DFT results

Tl₂MgO₄ (space group No. 74) | r²SCAN | electron DOS effective mass: 0.17 m₀ | 300 K effective density of conduction-band states NC: 1.7e+18 cm^-3 | energy offset of the second conduction band from the first: 2.14 eV | hole effective mass: 1.9 m₀ | m*_DOS,h: 3.5 m₀ | effective density of states in the valence band at 300 K: 1.6e+20 cm^-3
AgNb2F11 (space group Ibam) | r²SCAN | electron DOS effective mass: 9.7 m₀ | 300 K effective density of conduction-band states NC: 7.6e+20 cm^-3 | energy offset of the second conduction band from the first: 0.00 eV | hole effective mass: 24 m₀ | m*_DOS,h: 14 m₀ | effective density of states in the valence band at 300 K: 1.3e+21 cm^-3
Na2Cr(CO3)(PO4) (space group P21/m) | r²SCAN+U | electron DOS effective mass: 12 m₀ | 300 K effective density of conduction-band states NC: 1.1e+21 cm^-3 | ΔE to next CB (same spin): 0.00 eV | hole effective mass: 38 m₀ | m*_DOS,h: 21 m₀ | effective density of states in the valence band at 300 K: 2.4e+21 cm^-3
LiGaBr₄ (space group No. 14) | r²SCAN+rVV10 | electron DOS effective mass: 0.60 m₀ | 300 K effective density of conduction-band states NC: 1.2e+19 cm^-3 | energy offset of the second conduction band from the first: 0.21 eV | hole effective mass: 4.5 m₀ | m*_DOS,h: 7.4 m₀ | effective density of states in the valence band at 300 K: 5.1e+20 cm^-3
RbLa₂C₆O₆N₆Cl (space group No. 176) | r²SCAN | electron DOS effective mass: 26 m₀ | 300 K effective density of conduction-band states NC: 3.3e+21 cm^-3 | energy offset of the second conduction band from the first: 0.00 eV | hole effective mass: 5.9 m₀ | m*_DOS,h: 7.1 m₀ | effective density of states in the valence band at 300 K: 4.8e+20 cm^-3
Li₃Tb₃ZrS₈ (space group No. 166) | r²SCAN | electron DOS effective mass: 0.63 m₀ | 300 K effective density of conduction-band states NC: 1.3e+19 cm^-3 | energy offset of the second conduction band from the first: 0.12 eV | hole effective mass: 1.1 m₀ | m*_DOS,h: 3.2 m₀ | effective density of states in the valence band at 300 K: 1.4e+20 cm^-3
Dy2Te4SO14 (space group P-1) | r²SCAN | electron DOS effective mass: 4.0 m₀ | 300 K effective density of conduction-band states NC: 2e+20 cm^-3 | energy offset of the second conduction band from the first: 0.13 eV | hole effective mass: 6.7 m₀ | m*_DOS,h: 9.1 m₀ | effective density of states in the valence band at 300 K: 6.9e+20 cm^-3
Zr₂FeNiSb₂ (space group No. 160) | r²SCAN | electron DOS effective mass: 3.5 m₀ | 300 K effective density of conduction-band states NC: 1.7e+20 cm^-3 | energy offset of the second conduction band from the first: 0.57 eV | hole effective mass: 1.2 m₀ | m*_DOS,h: 2.5 m₀ | effective density of states in the valence band at 300 K: 1e+20 cm^-3